First-principles data

Compound & Space group & System & Functional & Remark & Isotropic ¹⁷⁷Hf hyperfine coupling a [MHz] & Axial ¹⁷⁷Hf hyperfine coupling b (A∥ = a + 2b) [MHz] \\
\hline
monoclinic HfO2 & P21/c & C on O's site next to N on O's site, charge 0, spin 1/2, on the O site with 4 Hf at a mean 2.20 Å and the O site with 3 Hf at a mean 2.08 Å, about C1 symmetry, nucleus: Hf with 5 O at 2.02 to 2.40 Å, 1 N at 2.09 Å and 1 C at 2.17 Å, 2.17 Å from the atom with the most spin & r2SCAN on HSE06 geometries & this charge is never the stable one; the isotropic part lacks core polarization & -14.8 & 0.32 \\